Computed values

BeSiSb2 in Amm2, No. 38 | PET-OMat-S (machine-learned potential) | bulk modulus 56 GPa
Ni8Mg in I4/mmm, No. 139 | EAM (force field) | bulk modulus 122 GPa
WCrPd6 in Pmm2, No. 25 | PET-OMat-S (machine-learned potential) | bulk modulus 179 GPa
Y2NiPdGa in Imm2, No. 44 | PET-OMat-S (machine-learned potential) | bulk modulus 90 GPa
Ca2Ti2SnO8 in C2/m, No. 12 | rigid-ion Morse (force field) | bulk modulus 125 GPa
V3CoNi3Si5 in R3m, No. 160 | MACE-MPA-0 (machine-learned potential) | bulk modulus 139 GPa
Bi2OS2 in P4/nmm, No. 129 | vdW-DF-C09 | bulk modulus 70 GPa
KHgCl3 in Pm-3m, No. 221 | HSE12s | bulk modulus 34 GPa
Ta7Ni in Pm-3, No. 200 | GGA-PBEsol | bulk modulus 209 GPa
Cs2HfF4I2 in I4/mmm, No. 139 | GGA-PBEsol | bulk modulus 11 GPa
InGa2Al3P6 in R3, No. 146, at the lattice parameters of InGa2Al3As6 | GGA-PBEsol | bulk modulus 48 GPa
BeK2SiTeSe3 in P1, No. 1 | PET-MAD-S 1.6 (machine-learned potential) | bulk modulus 30 GPa